* antiparallel bilayer of H-WTe2 on SnS2 in AbC CbC stacking, anion positions in capital letters, lowest plane first, strained to remove the lattice mismatch: optB86b-vdW (remark: not checked against measurements; rough, as the gap is nearly or fully closed; sensitive to the choice of valence shells) energy relative to AbC AcA stacking 93.68 meV per unit cell, vdW gap d<sub>vdW</sub> (atomic plane to atomic plane) 3.850 Å